First-principles data

Formula & Case & Functional & Remark & net Bader charge of the aluminum atom in the ground state [e] & Bader charge on Al in the core-hole state, including the charge of the hole [e] \\
\hline
clean AlN(10-10) surface & surface Al atom (bonded to 3 N, and to Cl of the adsorbate; level with the adsorbate-free surface's top heavy atom) beside intact adsorbed SiHCl3, coverage 1.08 per nm² & r²SCAN on r²SCAN+rVV10 geometries & partly dissociated, with a bond stretched by over 18%; at best metastable, as a reacted form is lower & 2.39 & 2.64 \\